Calculations on a neutral vacancy on the silicon sublattice (site 1 of 2) in ordered Sn₀.₂₅Si₀.₇₅O₂ (Immm) (48-atom simulation cell) with r2SCAN yield an avg. 1NN radial relaxation around the defect (+ outward, − inward) of 0.232 angstrom and a largest displacement of a host atom of 0.259 angstrom.